| formula | system | method | remark | result |
|---|---|---|---|---|
| low-cristobalite SiO2(101) covered with OCH3 at an areal density of 4.9 nm⁻² | O atom (in OH; bonded to H, and to C of the surface; accepting an H bond from O, donating an H bond to O) of reacted H2O (split into CH4O (with CH3 from the slab, with no bond to the surface) and H (on O)), surface coverage 0.61 nm⁻² | PBEsol ΔSCF on r2SCAN+rVV10 geometries | not checked against measurements; other products may be lower | core-level O 1s binding-energy shift (relative to O bonded to 2 H in gaseous H2O) -2.15 eV |
| hydroxylated m-HfO2(-111) with 2.3 terminal and 2.3 bridging OH groups per nm² | band of the antisymmetric Hf-O stretch of O bonded to three Hf (mixed with the skeletal bend at Hf bonded to seven O; antisymmetric Hf-O stretch of O bonded to two Hf; one mode per cell) at the reacting site before the step (O)2HfCl2* + H2O → (O)2HfCl(OH)* + HCl (earlier: HfCl4 binds at O-H and loses Cl as HCl, then the grafted group loses Cl as HCl to another O-H), in-plane cell area of 1.3 nm² | GGA-PBEsol | - | mean length of the stretching bonds 2.048 Å |